First-principles data

SnCa2Te3 [P-3m1]
functional: DFT (LDA)
remark: doubtful: it includes the strain energy of another functional's geometry
E_f: -1.18 eV atom⁻¹

(11-20)-oriented InTi4SbN2 surface [P-6m2], 4.7 Å slab
functional: DFT-HSE06
DOS within ~0.2 eV of E_F: 0.364 states/eV per atom

Fe2EuSi2 [I4/mmm], Cr-for-Fe substitution (CrFe), site fraction 1/10
functional: DFT-r2SCAN
remark: doubtful
substitution energy E_sub: 0.69 eV

(110)-oriented Ni5Fe2 surface [C2/c], 8.0 Å slab
functional: HSE12s
DOS within ~0.2 eV of E_F: 0.199 states/eV per atom
spin polarisation of the electronic states near the Fermi level: -8.99 %
maximum local spin moment: 3.465 μB

ZrHfS3Te [Pm]
functional: rev-vdW-DF2
atomic volume: 24.5 Å³/atom

AlGa7Te4Se4 [P3m1], Si-for-Ga substitution (SiGa) (site 5 of 7), site fraction 1/21
functional: DFT (LDA)
remark: doubtful: it includes the strain energy of another functional's geometry
substitution energy E_sub: 1.30 eV

(0001)-oriented Sn4AgNi2 surface [R-3m], 8.8 Å slab
functional: HSE12s
remark: doubtful: it includes the strain energy of another functional's geometry
γ_surf: 0.94 J/m^2

Pb6S4SeTe [Cm], P-for-S substitution (PS) (site 4 of 4), site fraction 1/12
functional: DFT-HSE06
calculated largest eigenvalue gap in the neighborhood of the Fermi level: 1.258 eV
calculated energy separation between the highest filled and lowest empty states: 0.000 eV

Ti6GaSn2 [P31m], neutral C interstitial, 27-atom cell, from the pure elements
functional: SCAN+rVV10
remark: doubtful: it includes the strain energy of another functional's geometry
ΔE_f: -0.66 eV

(010)-oriented Ca2Sr3Ba4 surface [C2/m], 13.3 Å slab
functional: PET-OMAD-S (machine-learned potential)
γ_surf: 0.26 J/m^2

Cd3MgSeTe3 [Pm]
functional: DFT-r2SCAN
calculated band-gap energy: 1.13 eV

(001)-oriented WSi2O6 surface [C2/c], 4.8 Å slab
functional: TASK
calculated band-gap energy: 0.44 eV

HfB12 [Fm-3m], (001) surface, 3.7 Å film
functional: DFT-r2SCAN
average nearest-neighbor distance ⟨d_NN⟩: 1.744 angstrom
film thickness t from the outermost nuclear positions: 2.476 angstrom
shortest interatomic distance: 1.646 angstrom

Co2NbMg [P4/mmm]
functional: mBEEF
remark: doubtful: it includes the strain energy of another functional's geometry
E_f: -0.15 eV atom⁻¹

(010)-oriented HgBa2AsSb surface [P21/m], 14.1 Å slab
functional: PET-OMat-S (machine-learned potential)
γ_surf: 0.47 J/m^2

TaCoCuAl [F-43m], (110) surface, 8.4 Å film
functional: DFT-PBEsol
E_vac − E_F: 4.71 eV

B20 NiSi, Zn-for-Si substitution (ZnSi), site fraction 1/16
functional: DFT-PBEsol
substitution energy E_sub: -0.58 eV

Ba3As2Sb [P-62m]
functional: DFT-PBEsol
stiffness matrix element C44: 19.14 GPa
isotropic Poisson ratio (VRH): 0.307
speed of sound (longitudinal, polycrystalline): 3.303 km s⁻¹
aggregate shear-wave velocity V_S: 1.744 km s⁻¹
Debye temperature Θ_D from the average sound velocity: 173.6 K

Ti6Ru5Ir [Immm]
functional: HISS
DOS within ~0.4 eV of E_F: 0.190 states/eV per atom

(100)-oriented VFrTe2 surface [C2/c], 11.3 Å slab
functional: DFT-HSE06
calculated band-gap energy: 0.00 eV

Pd5Se2 [P-1], I substituting for Se, 1 in 8
functional: OFR2
DOS within ~0.4 eV of E_F: 0.660 states/eV per atom

pseudowollastonite-type SrSiO3, Au-for-Si substitution (AuSi) (site 2 of 2), site fraction 1/6
functional: DFT-r2SCAN
total magnetic moment per cell: 1 μB
maximum local spin moment: 0.335 μB

(110)-oriented Cu5Au4Ni surface [P4/mmm], 4.1 Å slab
functional: DFT-HSE06
DOS within ~0.2 eV of E_F: 0.304 states/eV per atom

Pt2YMg [Fm-3m], neutral Pt vacancy (VPt), 32-atom host supercell
functional: DFT-HSE06
DOS within ~0.4 eV of E_F: 0.367 states/eV per atom